DFT results

* anti-NiAs-type niobium nitride: r²SCAN (remark: without LO-TO splitting) highest Γ-point phonon frequency 665 cm-1